Computed values

ordered Mg0.5Cd0.5SnO3 [#146], at 8 GPa by GGA-PBE -> wavenumber of the lowest-lying optical phonon at the Brillouin zone centre (negative if imaginary) 119.2 cm⁻¹, average high-frequency dielectric constant 4.293, direction-averaged n(0) 2.072
Al2Ga3N2As3 [#160] by PBE+D3(BJ) -> density of states within about 0.2 eV of the Fermi energy 0.068 states/eV per atom